Computed values

YTiIr2Al in I-4m2 by r2SCAN+SOC => density of states within about 0.2 eV of the Fermi level 0.651 states/eV per atom
CaTi2O4-type magnesium aluminate, Co incorporated on the Al sublattice, 1/20 substitution by HISS => calculated widest gap near the Fermi level 4.213 eV, calculated gap between filled and empty levels 4.213 eV, net spin moment of the cell 4 μB, largest spin moment on one atom 3.171 μB
Ga2Sc2GeO8 in C2/m, neutral vacant Sc site, 26-atom host supercell by HSE06 => mean outward shift of the defect site's first shell of neighbours 0.090 Å, largest shift of a host atom 0.362 Å
Ag2Rb4PAs in Amm2 by HSE06 => volume 32.9 Å³/atom